compound; space group; theory; result
LaFeO3(110) with a BiTaO4(010) overlayer; -; r2SCAN+rVV10; "work of separation 1.19 J/m²; shortest distance across 2.29 Å; interface dipole -0.742 eV"
NaMgZnAlS4; I-4; DFT (r2SCAN); volume 21.9 Å³ per atom
Fm-3m Li2S(111) on R3c Ag3AsSe3(11-20); -; r2SCAN+rVV10 with HSE06 band edges; "valence offset (film less substrate) -1.51 eV; conduction offset (film less substrate) 1.46 eV"
Ar(100)/Sr2Sn(100) interface; -; r2SCAN+rVV10 with HSE06 band edges; "valence offset (film less substrate) -9.06 eV; conduction offset (film less substrate) 0.821 eV"